First-principles data

formula & case & theory & remark & ¹⁷O quadrupole coupling constant (C_Q) [MHz] & electric-field-gradient (EFG) asymmetry η \\
\hline
a-InGaO (In:Ga = 1:1) & O atom (neighbours Ga at 1.86 Å (which has 5 O), Ga at 1.88 Å (6 O), In at 2.07 Å (4 O); 3.52 Å from the defect) at an O vacancy (charge 0; the missing O was bonded to 1 In and 3 Ga; nearest metals In at 1.5 Å, Ga at 1.6 Å, Ga at 2.7 Å, Ga at 2.7 Å and Ga at 3.1 Å) & r2SCAN & such values missed their lab check; a learned potential made the glass; includes a lasting rearrangement of the glass & 4.22 & 0.35 \\